Computed values

AsH3 on fluorinated cubic bixbyite In2O3(111) with F_br at 3.4 nm⁻², undissociated, 0.56 molecules/nm² by r2SCAN+rVV10 => length of the shortest adsorbate-to-surface As-In bond 2.84 Å, maximum adsorption-induced As–H bond length change -0.019 Å